Calculated properties

Ge4Hf2Ta3 in P21/c; r²SCAN; average QTAIM atomic volume of Hf 14.9 Å3; average QTAIM atomic volume of Ta 15.7 Å3; average QTAIM atomic volume of Ge 19.4 Å3
aluminum monotelluride in P63/mmc; r²SCAN+rVV10; average QTAIM atomic volume of Al 11.7 Å3; average QTAIM atomic volume of Te 47.7 Å3
AlCr4Ti in F-43m; r²SCAN; average QTAIM atomic volume of Ti 10.3 Å3; average QTAIM atomic volume of Cr 14.2 Å3; average QTAIM atomic volume of Al 10.4 Å3
Co3Fe13 in Amm2; r²SCAN; average QTAIM atomic volume of Fe 11.5 Å3; average QTAIM atomic volume of Co 11.8 Å3
AgCl6NaPu in P-31c; r²SCAN+U; average QTAIM atomic volume of Na 9.1 Å3; average QTAIM atomic volume of Ag 19.9 Å3; average QTAIM atomic volume of Pu 18.1 Å3; average QTAIM atomic volume of Cl 31.9 Å3
BiCo5Zr12 in Immm; r²SCAN; average QTAIM atomic volume of Zr 18.4 Å3; average QTAIM atomic volume of Co 20.8 Å3; average QTAIM atomic volume of Bi 33.1 Å3
Au3Si2Y2 in C2/m; r²SCAN; average QTAIM atomic volume of Y 15.2 Å3; average QTAIM atomic volume of Au 23.2 Å3; average QTAIM atomic volume of Si 17.5 Å3
I6K2NaSc in R3; r²SCAN+rVV10; average QTAIM atomic volume of K 24.2 Å3; average QTAIM atomic volume of Na 9.9 Å3; average QTAIM atomic volume of Sc 11.4 Å3; average QTAIM atomic volume of I 54.2 Å3
Al4BaMg8 in I4/mmm; r²SCAN; average QTAIM atomic volume of Ba 29.1 Å3; average QTAIM atomic volume of Mg 10.5 Å3; average QTAIM atomic volume of Al 42.1 Å3
ScGaAl in Pnma; r²SCAN; average QTAIM atomic volume of Sc 12.3 Å3; average QTAIM atomic volume of Ga 28.1 Å3; average QTAIM atomic volume of Al 13.6 Å3
Al4Ca3CoO10 in Pca21; r²SCAN+U; average QTAIM atomic volume of Ca 12.4 Å3; average QTAIM atomic volume of Co 11.4 Å3; average QTAIM atomic volume of Al 3.5 Å3; average QTAIM atomic volume of O 16.7 Å3
PrRe4Si2 in Cmmm; r²SCAN; average QTAIM atomic volume of Pr 19.3 Å3; average QTAIM atomic volume of Re 16.8 Å3; average QTAIM atomic volume of Si 17.0 Å3
AuIn2Sr in Cmcm; r²SCAN; average QTAIM atomic volume of Sr 19.8 Å3; average QTAIM atomic volume of Au 29.0 Å3; average QTAIM atomic volume of In 26.6 Å3
C13H12BrCl2NO5 in P-1; r²SCAN+rVV10; average QTAIM atomic volume of C 8.9 Å3; average QTAIM atomic volume of H 6.2 Å3; average QTAIM atomic volume of O 14.9 Å3; average QTAIM atomic volume of N 10.7 Å3; average QTAIM atomic volume of Br 33.6 Å3; average QTAIM atomic volume of Cl 28.4 Å3
SrBiPaO2 in I4mm; r²SCAN; average QTAIM atomic volume of Sr 17.9 Å3; average QTAIM atomic volume of Bi 41.9 Å3; average QTAIM atomic volume of Pa 19.3 Å3; average QTAIM atomic volume of O 13.1 Å3
beta-Zn2P2O7 in C2/m; r²SCAN; average QTAIM atomic volume of Zn 9.3 Å3; average QTAIM atomic volume of P 2.7 Å3; average QTAIM atomic volume of O 13.5 Å3
Ca3CuPd2 in Pnma; r²SCAN; average QTAIM atomic volume of Ca 15.5 Å3; average QTAIM atomic volume of Pd 36.7 Å3; average QTAIM atomic volume of Cu 21.3 Å3
AgMg in Pnma; r²SCAN; average QTAIM atomic volume of Mg 6.7 Å3; average QTAIM atomic volume of Ag 29.6 Å3
HgMnSe2 in R-3m; r²SCAN+rVV10; average QTAIM atomic volume of Hg 31.0 Å3; average QTAIM atomic volume of Mn 10.1 Å3; average QTAIM atomic volume of Se 25.5 Å3
Ag2Pd3Sr in P6/mmm; r²SCAN; average QTAIM atomic volume of Sr 18.7 Å3; average QTAIM atomic volume of Pd 20.6 Å3; average QTAIM atomic volume of Ag 18.6 Å3
Pt4RhSc5 in P4/mmm; r²SCAN; average QTAIM atomic volume of Sc 10.1 Å3; average QTAIM atomic volume of Rh 23.6 Å3; average QTAIM atomic volume of Pt 25.2 Å3
Mn2Sn in Pnma; r²SCAN; average QTAIM atomic volume of Mn 14.3 Å3; average QTAIM atomic volume of Sn 23.0 Å3
Cs2S6Sc2Ti in C2/m; r²SCAN+rVV10; average QTAIM atomic volume of Cs 34.7 Å3; average QTAIM atomic volume of Sc 10.1 Å3; average QTAIM atomic volume of Ti 9.0 Å3; average QTAIM atomic volume of S 29.7 Å3
SrAs2Se4 in P1; r²SCAN+rVV10; average QTAIM atomic volume of Sr 19.7 Å3; average QTAIM atomic volume of As 22.0 Å3; average QTAIM atomic volume of Se 33.9 Å3
beta-SnSe in Cmcm; r²SCAN+rVV10; average QTAIM atomic volume of Sn 23.4 Å3; average QTAIM atomic volume of Se 29.5 Å3
BiPd15Y4 in P4/mmm; r²SCAN; average QTAIM atomic volume of Y 13.2 Å3; average QTAIM atomic volume of Pd 18.1 Å3; average QTAIM atomic volume of Bi 18.5 Å3
LaPtSn in P-62m; r²SCAN; average QTAIM atomic volume of La 21.4 Å3; average QTAIM atomic volume of Pt 26.7 Å3; average QTAIM atomic volume of Sn 23.6 Å3
LaNi in Cmcm; r²SCAN; average QTAIM atomic volume of La 24.2 Å3; average QTAIM atomic volume of Ni 21.3 Å3
Nb5SbTa6 in Immm; r²SCAN; average QTAIM atomic volume of Ta 18.4 Å3; average QTAIM atomic volume of Nb 17.0 Å3; average QTAIM atomic volume of Sb 23.2 Å3
BaCaF7Fe in P21/c; r²SCAN+U; average QTAIM atomic volume of Ba 24.0 Å3; average QTAIM atomic volume of Ca 11.6 Å3; average QTAIM atomic volume of Fe 7.2 Å3; average QTAIM atomic volume of F 14.3 Å3
BaTe4Tm2 in Pnma; r²SCAN+rVV10; average QTAIM atomic volume of Ba 28.3 Å3; average QTAIM atomic volume of Tm 16.6 Å3; average QTAIM atomic volume of Te 44.6 Å3
BrO4PbTc in C2/m; r²SCAN+rVV10; average QTAIM atomic volume of Pb 22.2 Å3; average QTAIM atomic volume of Tc 11.3 Å3; average QTAIM atomic volume of O 17.8 Å3; average QTAIM atomic volume of Br 37.7 Å3